According to DFT-PBE, a (001) film of KF (about 14 Å thick, with Rb for the outermost K) has an electron affinity of 0.70 eV.
According to HSE06@PBE, an isolated sheet of β-anhydrous magnesium chloride (1 layer thick) has an electron affinity of 1.75 eV.
At the TPSS level, a (110) slab of tetragonal NbN (niobium(III) nitride) (I4₁md) (film thickness 6.2 Å) shows an electron affinity of 2.61 eV.
According to DFT-r2SCAN, a (112̄0) slab of rhombohedral As1 Ga2 N1 (R3m) (film thickness 7.1 Å) has an electron affinity of 4.34 eV.
According to DFT-r2SCAN, an isolated sheet of In1 Sb1 Se1 Te2 (remark: doubtful) has an electron affinity of 4.19 eV.
According to DFT-HSE06, a neutral Mo-on-Se antisite in a sheet of MoSSe (36-atom cell) (remark: doubtful) has an electron affinity of 4.71 eV.
At the DFT (LDA) level, a (100) slab of orthorhombic Al2 Ga2 In1 P5 (Imm2) (film thickness 3.9 Å) shows an electron affinity of 4.02 eV.
At the DFT-PBE level, an isolated sheet of Bi1 Sb3 Se4 Te2 shows an electron affinity of 4.81 eV.
According to DFT-r2SCAN, the (010) surface of SnGeN2 (Ima2) (7.7 Å film) has an electron affinity of 3.31 eV.
According to HSE06@PBE, a (100) slab of tetragonal Al1 In2 Sb3 (I4̄m2) (film thickness 4.6 Å) has an electron affinity of 3.54 eV.
According to DFT (LDA), an isolated sheet of monoclinic Ga4 S1 Se3 (Cm) (2 monolayers) (remark: doubtful) has an electron affinity of 4.05 eV.
According to r2SCAN+D3(BJ), a (010) slab of monoclinic Nb1 O4 V1 (P2₁/c) (film thickness 4.7 Å) has an electron affinity of 4.87 eV.
At the DFT-PBE level, a (112̄0) slab of rhombohedral Ga1 In1 Te2 (R3̄m) (film thickness 4.2 Å) shows an electron affinity of 4.53 eV.
At the PBE+D3 level, a (112̄0) slab of trigonal Cd1 Hg1 Te2 (P3m1) (film thickness 9.2 Å) shows an electron affinity of 3.98 eV.
According to DFT-PBE, a (110) slab of cubic CaSO₄ (anhydrous calcium sulfate) (F4̄3m) (film thickness 9.0 Å) has an electron affinity of 2.58 eV.
According to PBE+D4, the (001) surface of Li2HOI (Pnma) (9.7 Å film) has an electron affinity of 1.88 eV.